Calculated properties

binary-encounter-Bethe (BEB) theory on G0W0 levels//ωB97X-D3(BJ) gives gaseous In(CF3)2 (name: bis(trifluoromethyl)indium) (remark: not checked against measurements) a total electron-impact ionization cross section at 70 eV of 13.3 Å², a total electron-impact ionization cross section at 100 eV of 14.2 Å², a total electron-impact ionization cross section at 200 eV of 13.1 Å², a total electron-impact ionization cross section at 500 eV of 8.70 Å² and a total electron-impact ionization cross section at 1000 eV of 5.56 Å².
binary-encounter-Bethe (BEB) theory on G0W0 levels//ωB97X-D3(BJ) gives gaseous SFCl (name: chlorofluorosulfur) (remark: not checked against measurements) a total electron-impact ionization cross section at 70 eV of 7.63 Å², a total electron-impact ionization cross section at 100 eV of 7.54 Å², a total electron-impact ionization cross section at 200 eV of 6.11 Å², a total electron-impact ionization cross section at 500 eV of 3.64 Å² and a total electron-impact ionization cross section at 1000 eV of 2.22 Å².
binary-encounter-Bethe (BEB) theory on G0W0 levels//ωB97X-D3(BJ) predicts that gaseous pyrazole (remark: not checked against measurements) has a total electron-impact ionization cross section at 70 eV of 10.9 Å², a total electron-impact ionization cross section at 100 eV of 10.7 Å², a total electron-impact ionization cross section at 200 eV of 8.64 Å², a total electron-impact ionization cross section at 500 eV of 5.13 Å² and a total electron-impact ionization cross section at 1000 eV of 3.12 Å².
binary-encounter-Bethe (BEB) theory on G0W0 levels//ωB97X-D3(BJ) predicts that gaseous AsH2I (name: iodoarsine) (remark: not checked against measurements) has a total electron-impact ionization cross section at 70 eV of 10.5 Å², a total electron-impact ionization cross section at 100 eV of 9.56 Å², a total electron-impact ionization cross section at 200 eV of 6.86 Å², a total electron-impact ionization cross section at 500 eV of 3.72 Å² and a total electron-impact ionization cross section at 1000 eV of 2.18 Å².
binary-encounter-Bethe (BEB) theory on G0W0 levels//ωB97X-D3(BJ) gives gaseous ZnMe(CH2SiMe3) (name: methyl(trimethylsilylmethyl)zinc) (remark: not checked against measurements) a total electron-impact ionization cross section at 70 eV of 22.5 Å², a total electron-impact ionization cross section at 100 eV of 21.8 Å², a total electron-impact ionization cross section at 200 eV of 17.4 Å², a total electron-impact ionization cross section at 500 eV of 10.5 Å² and a total electron-impact ionization cross section at 1000 eV of 6.45 Å².
binary-encounter-Bethe (BEB) theory on G0W0 levels//ωB97X-D3(BJ) predicts that gaseous Si(OMe)3(acac) (name: (acetylacetonato)trimethoxysilane) (remark: not checked against measurements) has a total electron-impact ionization cross section at 70 eV of 33.0 Å², a total electron-impact ionization cross section at 100 eV of 32.8 Å², a total electron-impact ionization cross section at 200 eV of 26.8 Å², a total electron-impact ionization cross section at 500 eV of 16.1 Å² and a total electron-impact ionization cross section at 1000 eV of 9.82 Å².
binary-encounter-Bethe (BEB) theory on G0W0 levels//ωB97X-D3(BJ) predicts that gaseous SiOI (name: iodooxosilicon) (remark: not checked against measurements) has a total electron-impact ionization cross section at 70 eV of 9.72 Å², a total electron-impact ionization cross section at 100 eV of 9.20 Å², a total electron-impact ionization cross section at 200 eV of 7.04 Å², a total electron-impact ionization cross section at 500 eV of 4.01 Å² and a total electron-impact ionization cross section at 1000 eV of 2.40 Å².
binary-encounter-Bethe (BEB) theory on G0W0 levels//ωB97X-D3(BJ) gives gaseous Ga(OMe)2 (name: dimethoxogallium) (remark: not checked against measurements) a total electron-impact ionization cross section at 70 eV of 12.9 Å², a total electron-impact ionization cross section at 100 eV of 12.8 Å², a total electron-impact ionization cross section at 200 eV of 10.7 Å², a total electron-impact ionization cross section at 500 eV of 6.69 Å² and a total electron-impact ionization cross section at 1000 eV of 4.20 Å².